{"compound": "adsorbate-free Ru (0001) facet", "system": "C atom (bonded to 3 C and Ru; one of 3 alike) of intact adsorbed (2,4-dimethylpentadienyl)(ethylcyclopentadienyl)ruthenium, θ = 0.99 nm⁻²", "method": "PBEsol ΔSCF on r2SCAN+rVV10 geometries", "remark": "not checked against measurements; partly dissociated, with a bond stretched by over 18%", "core-level C 1s binding-energy shift (relative to C bonded to 3 C and Ru in gaseous Ru(EtCp)(dmpd), a mean over 3 such atoms, after adding the adsorbate-free surface's work function) [eV]": -0.21}
{"compound": "surface-hydroxylated m-HfO2(-111) (2.3 OH_t and 2.3 OH_br per nm²)", "system": "C atom (bonded to N and 3 C; one of 2 alike) of intact adsorbed Mo(NtBu)2(NMe2)2, θ = 0.57 nm⁻²", "method": "HSE06 ΔSCF on r2SCAN+rVV10 geometries", "remark": "not checked against measurements", "core-level C 1s binding-energy shift (relative to C bonded to N and 3 C in gaseous Mo(NtBu)2(NMe2)2) [eV]": -0.06}
{"compound": "adsorbate-free W (110) facet", "system": "C atom (in C8H23HfN4; bonded to 2 H and N, and to 3 W of the surface) of reacted Hf(NMe2)4 (split into C8H23HfN4 (on W) and H (on W)), θ = 0.88 nm⁻²", "method": "PBEsol ΔSCF on r2SCAN+rVV10 geometries", "remark": "not checked against measurements; other products may be lower", "core-level C 1s binding-energy shift (relative to C bonded to 3 H and N in gaseous Hf(NMe2)4, a mean over 8 such atoms, after adding the adsorbate-free surface's work function) [eV]": -0.43}
{"compound": "a-Al2O3 (7.2 OH/nm²)", "system": "C atom (bonded to 3 H and C; one of 2 alike) of intact adsorbed Hf(MeCp)2Me(OMe), θ = 0.45 nm⁻²", "method": "HSE06 ΔSCF on r2SCAN+rVV10 geometries", "remark": "not checked against measurements; one small patch, and a learned potential made the glass; the surface is metastable, as it has a lower form; a bond of the surface opens", "core-level C 1s binding-energy shift (relative to C bonded to 3 H and C in gaseous Hf(MeCp)2Me(OMe)) [eV]": -0.46}
{"compound": "hydroxylated monoclinic ZrO2(-111), with 4.5 bridging OH per nm²", "system": "C atom (bonded to 3 H and C; one of 2 alike) of intact adsorbed iPrOH, coverage 0.75 per nm²", "method": "r2SCAN ΔSCF on r2SCAN+rVV10 geometries", "remark": "not checked against measurements; a bond of the surface opens", "C 1s core-level shift (CLS) relative to C bonded to 3 H and C in gas-phase iPrOH, averaged over 2 such atoms [eV]": -0.80, "initial-state part of the C 1s shift (relative to C bonded to 3 H and C in gaseous iPrOH, a mean over 2 such atoms) [eV]": 0.43, "final-state (screening) part of the C 1s shift (relative to C bonded to 3 H and C in gaseous iPrOH, a mean over 2 such atoms) [eV]": -1.23}
{"compound": "adsorbate-free Pt (111) facet", "system": "C atom (bonded to 3 H and N; one of 4 alike) of intact adsorbed SiMe2(NMe2)2, θ = 0.94 nm⁻²", "method": "r2SCAN ΔSCF on r2SCAN+rVV10 geometries", "remark": "not checked against measurements", "C 1s CLS (reference: C bonded to 3 H and N in gaseous BDMADMS, adsorbate-free surface WF added) [eV]": 0.14, "initial-state part of the C 1s shift (relative to C bonded to 3 H and N in gaseous SiMe2(NMe2)2, after adding the adsorbate-free surface's work function) [eV]": 2.44, "final-state (screening) part of the C 1s shift (relative to C bonded to 3 H and N in gaseous SiMe2(NMe2)2, after adding the adsorbate-free surface's work function) [eV]": -2.30}
{"compound": "α-cristobalite SiO2(101) with 4.9 Q³ silanols/nm²", "system": "C atom (in C8H24N4O3Ta; bonded to 2 H, N and O) of the adsorbed product of the step O-Ta(NMe2)4* + O3 → O-Ta(NMe2)3(NMeCH2-OOOH)* (earlier: Ta(NMe2)5 binds at O-H and loses NMe2 as HNMe2), θ = 0.61 nm⁻²", "method": "r2SCAN ΔSCF on r2SCAN+rVV10 geometries", "remark": "not checked against measurements; the product may have lower forms", "C 1s binding energy shift with respect to C bonded to 3 H and N in gaseous pentakis(dimethylamido)tantalum [eV]": 1.58, "initial-state part of the C 1s shift (relative to C bonded to 3 H and N in gaseous Ta(NMe2)5) [eV]": 2.35, "final-state (screening) part of the C 1s shift (relative to C bonded to 3 H and N in gaseous Ta(NMe2)5) [eV]": -0.77}
{"compound": "adsorbate-free Mo (110) facet", "system": "C atom (bonded to 3 C, and to Mo of the surface) of intact adsorbed Ru(EtCp)2, θ = 0.89 nm⁻²", "method": "r2SCAN ΔSCF on r2SCAN+rVV10 geometries", "remark": "not checked against measurements; partly dissociated, with a bond stretched by over 18%", "core-level C 1s binding-energy shift (relative to C bonded to 3 C and Ru in gaseous Ru(EtCp)2, after adding the adsorbate-free surface's work function) [eV]": -0.76, "initial-state part of the C 1s shift (relative to C bonded to 3 C and Ru in gaseous Ru(EtCp)2, after adding the adsorbate-free surface's work function) [eV]": 1.76, "final-state (screening) part of the C 1s shift (relative to C bonded to 3 C and Ru in gaseous Ru(EtCp)2, after adding the adsorbate-free surface's work function) [eV]": -2.52}
{"compound": "adsorbate-free Cu (111) facet", "system": "C atom (bonded to H and 2 C, and to Cu of the surface; one of 2 alike) of intact adsorbed benzaldehyde, θ = 1.14 nm⁻²", "method": "r2SCAN ΔSCF on r2SCAN+rVV10 geometries", "remark": "not checked against measurements", "core-level C 1s binding-energy shift (relative to C bonded to H and 2 C in gaseous benzaldehyde, C-C 1.38 to 1.39 Å, after adding the adsorbate-free surface's work function) [eV]": -1.42, "initial-state part of the C 1s shift (relative to C bonded to H and 2 C in gaseous benzaldehyde, C-C 1.38 to 1.39 Å, after adding the adsorbate-free surface's work function) [eV]": 1.43, "final-state (screening) part of the C 1s shift (relative to C bonded to H and 2 C in gaseous benzaldehyde, C-C 1.38 to 1.39 Å, after adding the adsorbate-free surface's work function) [eV]": -2.85}
{"compound": "bare cubic TaN(100), distorted", "system": "C atom (bonded to 3 H and Al, and to Ta of the surface) of intact adsorbed AlMe2Cl, coverage 0.65 per nm²", "method": "PBEsol ΔSCF on r2SCAN+rVV10 geometries", "remark": "not checked against measurements; the thin slab distorts; the surface is metastable, as it has a lower form; the slab is probably too thin, so it may be 0.4 eV off", "ΔBE(C 1s) vs. C bonded to 3 H and Al in AlMe2Cl(g) (adsorbate-free surface work function added) [eV]": -1.92}
{"compound": "bare anatase TiO2(101)", "system": "C atom (bonded to 2 O and C) of intact adsorbed acetic acid, coverage 0.86 per nm²", "method": "PBEsol ΔSCF on r2SCAN+rVV10 geometries", "remark": "not checked against measurements; less sure, as electrons probably drifted into a level that the hole pulls down", "C 1s binding energy shift relative to C bonded to 2 O and C in gas-phase AcOH [eV]": -0.48}
{"compound": "bare Si0.5Ge0.5(100), with buckled dimers (p(2×2))", "system": "C atom (bonded to H and 2 C, and to Si of the surface) of intact adsorbed Ru(EtCp)2, coverage 0.82 per nm²", "method": "HSE06 ΔSCF on r2SCAN+rVV10 geometries", "remark": "not checked against measurements; one random arrangement of the alloy; partly dissociated, with a bond stretched by over 18%", "core-level C 1s binding-energy shift (relative to C bonded to H, 2 C and Ru in gaseous Ru(EtCp)2, 1.43, 1.43 and 2.18 Å from its heavy neighbours) [eV]": -0.49}
{"compound": "pristine InAs (110) facet", "system": "C atom (in C2H5Zn; bonded to 2 H, C and Zn) of the adsorbed product of the step ZnEt2 → ZnEt* + Et*, θ = 0.64 nm⁻²", "method": "HSE06 ΔSCF on r2SCAN+rVV10 geometries", "remark": "not checked against measurements; the product may have lower forms", "ΔBE(C 1s) relative to C bonded to 2 H, C and Zn in gaseous ZnEt2 [eV]": -0.90}
{"compound": "SiO2/4H-SiC stack with (0001) and (000-1) interfaces", "system": "C atom (bonded to 2 H at 1.08 to 1.10 Å and 2 Si at 1.95 to 1.98 Å; bonded to the added H; 0.7 Å into the amorphous SiO2 from the interface at the Si face (0001) of 4H-SiC) at interstitial H (charge +1; 1.1 Å into the amorphous SiO2 from the interface at the Si face (0001) of 4H-SiC) in a stack", "method": "PBEsol ΔSCF on HSE06 geometries", "remark": "atoms' shifts narrowly missed their lab check; one small model of the interface; includes this model's interface dipole", "C 1s core-level shift relative to the mean binding energy inside defect-free 4H-SiC [eV]": 0.78, "initial-state C 1s CLS vs. the mean line of the defect-free 4H-SiC interior [eV]": 0.48, "C 1s CLS, final-state part (ref. mean line inside defect-free 4H-SiC) [eV]": 0.30}
{"compound": "OH/NH-terminated β-Si3N4(0001) with 6.0 OH nm⁻² and 6.0 NH nm⁻²", "system": "C atom (in C8H25HfN4; bonded to 3 H and N; C-N 1.48 Å; one of 2 alike) of reacted Hf(NMe2)4 (turned into C8H25HfN4 (with H from the slab, on O)), θ = 0.67 nm⁻²", "method": "r2SCAN ΔSCF on r2SCAN+rVV10 geometries", "remark": "not checked against measurements; the surface is metastable, as it has a lower form; other products may be lower", "carbon 1s core-electron binding-energy shift relative to C bonded to 3 H and N in gaseous Hf(NMe2)4, averaged over 8 such atoms [eV]": 0.51, "initial-state component of the C 1s core-level shift (CLS) with respect to C bonded to 3 H and N in the free Hf(NMe2)4 molecule, averaged over the 8 such atoms [eV]": 1.31, "screening contribution to the C 1s CLS relative to gas-phase TDMAHf (C bonded to 3 H and N, averaged over 8 such atoms) [eV]": -0.80}
{"compound": "Si-terminated bare CoSi2(111) surface (outermost trilayer Si-Co-Si)", "system": "C atom (bonded to 3 H and N; one of 8 alike) of intact adsorbed Zr(NMe2)4, θ = 0.91 nm⁻²", "method": "RPBE ΔSCF on r2SCAN+rVV10 geometries", "remark": "not checked against measurements", "core-level C 1s binding-energy shift (relative to C bonded to 3 H and N in gaseous Zr(NMe2)4, a mean over 8 such atoms, after adding the adsorbate-free surface's work function) [eV]": -0.34}